DFT results

At the r²SCAN+rVV10 level, the etch step (*Si)(*SiH)2Si• + CH3F(g) → (*Si)(*SiH)2SiF + CH3(g) (the dangling bond taking F from CH3F) on slab of Si(110) whose top-layer atoms are each capped with one H (1.25 nm² cell) shows a new Si-F bond length in the product of 1.62 angstrom.